Calculated properties

compound	space group	system	functional	remark	result
rhombohedral WTiCP	R3m	-	rev-vdW-DF2	-	electronic DOS in a window of about ±0.2 eV centered on the Fermi energy 0.527 states/eV per atom; average Fermi velocity 3.882 10⁵ m/s
monoclinic NbTa2CN2	Pm	+3% equibiaxial strain in (100)	RPBE	-	electronic DOS in a window of about ±0.2 eV centered on the Fermi energy 0.252 states/eV per atom
rhombohedral CoPtOSe	R3m	uniaxial [1-100] strain of +0.75%	DFT-r2SCAN	doubtful	electronic DOS in a window of about ±0.2 eV centered on the Fermi energy 0.292 states/eV per atom
tetragonal Al4Sr	I4/mmm	uniaxial [001] strain of +3%	DFT-PBE	doubtful	electronic DOS in a window of about ±0.2 eV centered on the Fermi energy 0.265 states/eV per atom
hexagonal SnTa3	P6_3/mmc	with the lattice vectors of V3Sn	DFT-PBEsol	-	electronic DOS in a window of about ±0.2 eV centered on the Fermi energy 0.875 states/eV per atom
orthorhombic Si3C2	Imm2	-	GFN1-xTB (tight binding)	-	electronic DOS in a window of about ±0.2 eV centered on the Fermi energy 0.192 states/eV per atom
rhombohedral Ga4NP2As	R3m	-	DFT (LDA)	-	electronic DOS in a window of about ±0.2 eV centered on the Fermi energy 0.066 states/eV per atom
hexagonal BaSiN2	P-6m2	with the lattice vectors of PbSiN2	r2SCAN+rVV10	-	electronic DOS in a window of about ±0.2 eV centered on the Fermi energy 0.596 states/eV per atom; average Fermi velocity 4.407 10⁵ m/s